interstitial Ge near the interface of HfO2/SiO2 on Si0.75Ge0.25(001) strained to Si (0.3 Å into the Si0.75Ge0.25 from interface 4, the lower (001) face of Si0.75Ge0.25 against SiO2, bonded to 3 Ge + 2 Si at charge +2, bonded to 1 Ge + 1 H + 1 Si at charge -1) was studied in DFT-HSE06 (remark: one site in one model; shallow levels aren't counted; the defect moves or rebonds away from this site), where its stable charge across the gap of Si0.75Ge0.25 equals 0.00 e.
A Si dangling bond (backed by three Si, a centre of the Pb family) with added Cl near the interface of SiO2/Si0.75Ge0.25(110) interface with the Si0.75Ge0.25 strained to Si (0.8 Å into the Si0.75Ge0.25 from interface 2) was studied in DFT-HSE06 (remark: one site in one model; shallow levels aren't counted; a lower structure may be missing), where its stable charge across the gap of Si0.75Ge0.25 equals 0.00 e.